Calculated properties

formula & space group & case & theory & remark & result \\
\hline
O-site Cl in amorphous In-Ga mixed oxide ([In]:[Ga] = 1:5) & - & at an O site originally bonded to Ga at 1.85 Å, Ga at 1.86 Å, In at 2.18 Å, Fermi level at the conduction band minimum, against ½Cl2 and ½O2 & DD-PBE0 & a learned potential made the glass; not checked against measurements; one site in one model & formation energy at charge +1 2.83 eV \\
gaseous InC12H27O3 in the saturated vapor over solid In2(OtBu)6 & - & molecular crystal, space group P-1, 1 formula unit per primitive cell, an ordered model of a disordered crystal & rev-vdW-DF2 & this method missed its lab check on differences between like compounds; melting and decomposition are ignored; this method overstates metal-organics' vapor pressures, on average over tenfold; a very soft mode may overstate the entropy and pressure; this functional's sublimation energies depend on the pseudopotentials & vapor mole fraction y$_{i}$ at P$_{sat}$ = 1 Torr 1.7e-05 \\
reaction Sn(CH$_{3}$)(OH)$_{2}$-OSn(OH)$_{2}$CH$_{3}$ + H$_{3}$PO$_{4}$ (aqueous Sn–O cleavage, tin-oxo resist cluster model) & - & 3 further explicit waters, etchant at 1 mol/L, an alternative to the lowest path found, a path on which the metal first binds the new group & PBE0-D3(BJ)/SMD//B3LYP-D4 & this method missed its lab check; rough, as a constrained structure stands in for a saddle; the metal has fewer neighbors than in many solids, so may react far more easily than its film; the metal may hold too few waters; ωB97M-V's barriers on metals are below measured ones; forms with a further bridge, which can be much lower, were left out & Gibbs free energy barrier at 25 °C (largest rise from the reactants or any preceding minimum) 35.4 kJ/mol \\
CH$_{3}$F on the mixed aluminum/rhodium-terminated RhAl (110) surface & - & - & detailed balance with unit sticking on optB88-vdW//rev-vdW-DF2 & the same calculation in rev-vdW-DF2 missed its lab check on binding energies & lg(k$_{des}$/s⁻¹) at T = 200 °C 11.8; lg(k$_{des}$/s⁻¹) at T = 300 °C 12.1; lg(k$_{des}$/s⁻¹) at T = 400 °C 12.4 \\
gas-phase dissociative electron attachment e⁻ + SiMe(OEt)2 → SiMe(OEt)⁻ + OEt & - & - & r2SCAN-D4//ωB97X-D3(BJ) & not checked against measurements; a structure keeps a stray imaginary mode & thermodynamic threshold energy at 0 K 3.08 eV \\
gas-phase fragmentation of C$_{2}$HF⁺ to F⁺ and neutral C$_{2}$H & - & parent molecule: fluoroacetylene & ωB97M-V//ωB97X-D3(BJ) & not checked against measurements & reaction energy for dissociation at 0 K 12.19 eV \\
Pca2₁ HfO$_{2}$ with 3.12% Sr on cation sites, compensated by vacancies on 1.56% of O sites & - & (111) film at +2% biaxial strain, one quasi-random Hf31SrO63 cell, uniform polarization reversal with oxygen crossing the cation planes, through Pbcm & GGA-PBEsol & the same calculation in r2SCAN+rVV10 missed its lab check; real films switch at far lower fields & intrinsic coercive field from max. dE/dP along the path, forward switching 20.0 MV/cm; intrinsic coercive field from max. dE/dP along the path, backward switching 17.9 MV/cm \\
Ni$_{2}$Al$_{3}$ & P$\bar{3}$m1 & randomly distributed substitutional Ni on Al sites, 3.0 per 100 lattice sites, or 5% of the Al sites & r2SCAN on PBEsol geometries & - & approximate Al share of the projected DOS at the Fermi level 12 %; approximate Ni share of the projected DOS at the Fermi level 88 % \\